formula, symmetry, method, DOS within ~0.2 eV of EF [states/eV per atom]
Cr2Re3, P4/mmm, DFT (r2SCAN), 1.001